formula  space group  theory  mean Bader basin volume (Sr) [Å³]  mean Bader basin volume (Cd) [Å³]  mean Bader basin volume (B) [Å³]  mean Bader basin volume (O) [Å³]
SrCdB$_{2}$O$_{5}$  C2/c, No. 15  r²SCAN  16.3  14.3  1.6  14.6